TM gives MgCdSc3Ag [I4/mmm] (-1% biaxial strain in the (110) plane) an average DOS within approximately ±0.4 eV of the Fermi level of 0.972 states/eV per atom.